Crystal & Case & Functional & Remark & E(+5/+1) − E_V, with E_V of amorphous InGaZnO4 [eV] \\
\hline
an O vacancy with added N near the interface of amorphous SiO2 on amorphous InGaZnO4 (model 2) & 2.3 Å into the amorphous InGaZnO4 from interface 1 & TASK & one site in one model; the glass itself may hold the carrier; the defect moves or rebonds away from this site; includes a wider rearrangement of the stack; an unsure charge correction; the same calculation in HSE06 missed its lab check & 0.88 \\